dissociative electron attachment to gas-phase BrF yielding F⁻ and Br
functional: ωB97M-V//ωB97X-D3(BJ)
remark: not checked against measurements
0 K thermochemical threshold energy: -0.85 eV

gas-phase ion-pair dissociation e⁻ + TiF4(CO) → TiF3(CO)⁺ + F⁻ + e⁻
functional: B2GP-PLYP-D3(BJ)//ωB97X-D3(BJ)
remark: not checked against measurements
0 K thermochemical threshold energy: 10.27 eV